InAlSi2Se6 in I4/mcm; HSE06; calculated least direct gap 2.16 eV
Sc2NiCu3 in R-3m; r2SCAN; shear modulus 54 GPa; Young's modulus 143 GPa
Ba4NiPt3Si4 in R3; r2SCAN; energy of formation -0.93 eV per atom
Li5Au4 in P-3m1; LDA; volume 13.8 Å³ per atom
BeB2O4 in I-42d; HSE06; calculated least direct gap 9.88 eV
Co5Ge in P-3m1, (12-32) surface; r2SCAN; surface energy 2.17 J/m²
HfW2O6 in Pbcn; r2SCAN; energy of formation -2.50 eV per atom
Tl8Ge5O14 in R-3c, carriers: electrons; HSE06 with spin-orbit coupling where it matters, over all directions; mean electron mass 0.85 electron masses
AgCu2O4 in P2_1/c, (11-1) surface plane; r2SCAN; surface energy 0.56 J/m²
Ca2Fe2O5 in Ima2; r2SCAN; density 4.07 g/cm³; energy above competing phases -41 meV/atom; cohesive energy 5.50 eV/atom [lab value: Ca2Fe2O5 (srebrodolskite, Pnma): density = 4.03 g/cm³ (calculated from X-ray cell)]
Ni2GaGe2 in P-3m1; r2SCAN; density 7.83 g/cm³; energy above competing phases 149 meV/atom; cohesive energy 4.11 eV/atom; states at Fermi level 0.57 per eV per atom
Mg3Sc7N9 in Amm2; HSE06; calculated band gap 0.24 eV